When Cd<sub>2</sub>Th(10-11) (space group P6/mmm) (10.6 Å thin film) is calculated with PBEsol (remark: doubtful), the density of states within about 0.2 eV of the Fermi energy is 0.756 states/eV per atom. We ran PET-MAD-S 1.6 (machine-learned potential) on a neutral In antisite on the Ag site (In<sub>Ag</sub>) (6-fold site) in Ag<sub>8</sub>In<sub>3</sub>Sr<sub>3</sub> (space group C2/m) (28 atoms per supercell, pure elements as reference) and found that its formation energy E<sub>f</sub> is -0.35 eV. We ran HSE06 on Cu<sub>2</sub>Zn<sub>3</sub>(100) (space group Fdd2) (8.7 Å thin film) (remark: doubtful: it includes the strain energy of another functional's geometry) and found that its γ<sub>surf</sub> is 0.96 J/m². We ran HSE06 on Gd at the Nb position (Gd<sub>Nb</sub>) (4-fold site) in Nb<sub>3</sub>Si<sub>2</sub> (space group P4/mbm) (substituted fraction x = 1/18) and found that its density of states within about 0.4 eV of the Fermi energy is 0.420 states/eV per atom, its spin polarisation in the vicinity of the Fermi level is 0.68 %, its total spin magnetic moment of the cell is 7.112 Bohr magnetons and its largest local spin magnetic moment μ<sub>spin</sub> is 7.097 Bohr magnetons.